Compound & Case & Method & Remark & Shortest bond from adsorbate O to surface Zr [Å] & Shortest O(ads)–O(surf) bond [Å] \\
\hline
atomic O adsorbed on hydroxylated monoclinic ZrO2(-111), with 4.5 bridging OH per nm² & coverage 0.75 per nm² & r2SCAN+rVV10 & a bond of the surface opens & 2.19 & 1.48 \\